Computed values

Cl substituting for Co at the Σ9 (221)[1-10] symmetric tilt grain boundary in fluorite CoSi2 (substituting on the most compressed Co site, one solute atom per 1.27 nm²) was studied in r2SCAN (remark: not checked against measurements), where its bulk-to-segregation-site energy difference for the solute, substitutional in bulk CoSi2 as reference (negative = exothermic segregation) equals 0.61 eV.
Within HSE06 ΔSCF, an O atom (bonded to 2 Si at 1.61 to 1.67 Å with an angle of 168°; 4.8 Å from the defect's centre; 0.5 Å into the amorphous Si4O5N2 from the interface) at an O vacancy with added H (charge -1; 2.1 Å into the amorphous Si4O5N2 from the interface) in a stack of Si4O5N2/Si(001) (remark: atoms' shifts narrowly missed their lab check; one small model of the interface) is found to have a ΔEB(O 1s) relative to the same atom in the defect-free system of -0.49 eV.